Computed values

amorphous Ta₂O₅ film surface with an areal OH density of 4.7/nm², reaction [C6H5N]H* + MoO2Cl2 → [C6H5N]MoOCl2(OH)* at a full inhibitor layer of aniline (bound by aniline + OH* → C6H6N* + H2O; 3.9 per nm²), 1.27 nm² supercell, gas pressure 10 Pa; transition-state theory on rev-vdW-DF2//r²SCAN+rVV10 (remark: not checked against measurements; one patch of a glass that a learned potential made; the slab has a lower form; with estimated vibrations); Arrhenius activation energy of the reaction from the adsorbed state at 400 °C: 1.50 eV; lg(k/s⁻¹) for the reaction starting from the adsorbed state, 400 °C: -0.4; log10 of the back-reaction rate constant in s⁻¹ at 400 °C: 8.4; log₁₀ of the forward reaction rate per surface site (s⁻¹) at 400 °C, back reaction ignored: -10.5
ion-pair production in the gas phase (e + GaHFCl → GaFCl⁺ + H⁻ + e); PBE0-D3(BJ)//ωB97X-D3(BJ) (remark: not checked against measurements); 0 K thermochemical threshold energy: 11.28 eV